Simulation summary

DFT (PBE) run on hafnium titanium niobium nitride (Hf₂TiNbN₄) [Imma], Imma atomic arrangement with 62% mixed pairs finished: density of states within about 0.4 eV of the Fermi energy = 0.410 states/eV per atom, ΔE relative to the P2/m configuration = 14.59 meV/atom
LAK run on intermetallic Co₃Pd [Imm2], non-spin-polarized (remark: doubtful) finished: density of states within about 0.4 eV of the Fermi energy = 2.572 states/eV per atom